Formula; Symmetry; System; lab value; Method; Remark; Result
chrysoberyl (BeAl2O4); -; +2.25% [001]/[100] shear strain; -; DFT (PBE); -; effective mass of electrons 0.42 mₑ
orthorhombic LiLa4AuO8; Cmmm; -; -; DFT-LDA; doubtful; calculated lowest direct band-gap energy E_dir 1.415 eV
monoclinic HfNb2MoN4; P2/m; (001)-plane biaxial strain: +3%; -; MACE-MPA-0 (machine-learned potential); -; "energy difference ΔE with respect to the unstrained lattice 28.13 meV per atom; ⟨σ∥⟩ (tension positive) 12.14 GPa"
Al3TeSeS; -; sheet; -; revPBE; -; electron affinity (EA) 3.70 eV
monoclinic ScAlN2; C2/m; -2% uniaxial deformation along [001]; -; PET-OMat-S (machine-learned potential); -; "energy difference ΔE with respect to the unstrained lattice 4.589 meV per atom; σ (uniaxial, tension positive) -7.362 GPa"
orthorhombic NaBiTe2; Fdd2; -; -; MACE-MPA-0 (machine-learned potential); -; minimum optical phonon frequency ω_min at the Γ point (imaginary modes negative) 29.84 cm^-1
antifluorite Rb2Te; Fm-3m; -; -; DFT (PBE); -; "minimum optical phonon frequency ω_min at the Γ point (imaginary modes negative) 68.78 cm^-1; average ε∞ 3.445; orientationally averaged refractive index in the long-wavelength limit 1.856; signed birefringence (nε − nω) 0.000"
trigonal AlInN2; P3m1; -; Al0.5In0.5N (alloy, wurtzite, P63mc): optical gap = 2.56 eV (film, sputtered on sapphire, degenerate n-type 10^20-10^21 cm-3, Burstein-Moss shifted); GW (G0W0 from PBE); -; calculated electronic band gap 1.80 eV
Hf3S4Se2; P-3m1; -1% biaxial strain in the (0001) plane; -; PBE+D3(BJ); -; "a 3.601 Å; unit-cell edge length c 17.67 Å; volumetric mass density 6.875 g/cm3; ⟨dNN⟩ 2.573 Å; min. Se–1NN distance 2.645 Å; longest Se–X distance (X = first-shell neighbor) 2.645 Å"
trigonal WMoSe2Te2; P3m1; under biaxial strain of +2.25% in the (0001) plane, other dimensions fixed; -; DFT-LDA; -; calculated electronic band gap 0.58 eV
As2Sb2S3Te3; -; sheet; -; SCAN; -; calculated lowest direct band-gap energy E_dir 0.375 eV
monoclinic Fe2CoNiB4; Pm; -; -; DFT (PBEsol); -; average volume per atom 7.7 Å^3/atom
Nb3MoO8; Cmmm; -3% biaxial strain in the (100) plane, other dimensions held; -; WC; -; "mean density of states in a window of roughly ±0.4 eV centred on EF 0.418 states/eV per atom; electron spin polarization in an energy window around EF -1.29 %; highest spin magnetic moment among all atomic sites 1.242 Bohr magnetons"
Mo2VReS8; Pmm2; -1.2% biaxial strain in the (010) plane; -; r2SCAN+D3(BJ); -; average volume per atom 16.9 Å^3/atom
orthorhombic InAuSe; Cmme; -; -; DFT (PBE); -; average volume per atom 34.8 Å^3/atom
MgHgSe2; R3m; -2% biaxial strain in the (10-10) plane; -; HSE06@PBE; -; calculated lowest direct band-gap energy E_dir 1.078 eV
orthorhombic Y2PBrCl2; Pmmm; -; -; BLYP; -; mean density of states in a window of roughly ±0.2 eV centred on EF 0.289 states/eV per atom
tetragonal Sr2HfTiO6; P4/mmm; -; -; PBE+U; doubtful; hole effective mass (harmonic mean over directions) 1.235 mₑ
GeHf3O8; P2/m; -; -; PET-OMat-S (machine-learned potential); -; average volume per atom 12.0 Å^3/atom
Pd8Ge3Si; Pmm2; -; -; DFT (PBEsol); -; heat of formation -0.47 eV/atom
GaAs; -; pressurized to 3 GPa; GaAs (cubic, F-43m) at ambient pressure: electron mass = 0.067 m_e (300 K); DFT (PBEsol); -; effective mass of electrons 0.04 mₑ
trigonal PbCaSb4O12; P-31m; -; -; DFT (PBEsol); -; "a 5.284 Å; unit-cell edge length c 10.39 Å; volumetric mass density 6.124 g/cm3; ⟨dNN⟩ 2.051 Å; min. Ca–1NN distance 2.397 Å; longest Ca–X distance (X = first-shell neighbor) 2.397 Å"
tetragonal Zn3SeTe2; I-4m2; -1.2% uniaxial deformation along [001]; -; PBE0@PBE; -; calculated lowest direct band-gap energy E_dir 2.731 eV
hexagonal MoC; P63/mmc; -; -; DFT-LDA; -; "mean density of states in a window of roughly ±0.2 eV centred on EF 0.331 states/eV per atom; ΔE relative to P3m1 -180.7 meV per atom"
pyrochlore Cd2Sb2O7; -; -; -; DFT (PBE); -; heat of formation -1.28 eV/atom
HfWN2; P-6; -; -; PET-OMat-S (machine-learned potential); -; "Hill-averaged shear modulus GH 147.0 GPa; E_VRH 376.4 GPa; C11 454.6 GPa; C12 228.5 GPa; C13 158.2 GPa; C33 574.3 GPa"
2H-CuAlO2; P63/mmc; (0001)-plane biaxial strain: -3.6%; -; r2SCAN meta-GGA; -; "energy difference ΔE with respect to the unstrained lattice 32.81 meV per atom; ⟨σ∥⟩ (tension positive) -15.88 GPa"
orthorhombic P2S5; Fdd2; -; -; r2SCAN meta-GGA; -; average volume per atom 25.3 Å^3/atom
tetragonal WSiAs; P4/nmm; same cell size and shape as TaSiAs; -; DFT (PBE); without LO-TO splitting; highest Γ-point phonon frequency 423 cm^-1
trigonal NbMoSe3Te; P3m1; (0001)-plane biaxial strain: -1.6%; -; DFT-LDA; -; "mean density of states in a window of roughly ±0.2 eV centred on EF 0.783 states/eV per atom; energy difference ΔE with respect to the unstrained lattice 6.994 meV per atom; ⟨σ∥⟩ (tension positive) -2.873 GPa"
MnBi2S4; -; sheet, +1% equibiaxial in-plane strain; -; DFT (PBEsol); -; electron affinity (EA) 4.81 eV
rhombohedral Sc2PtPdBi2; R3m; -; -; DFT (PBE); -; heat of formation -0.86 eV/atom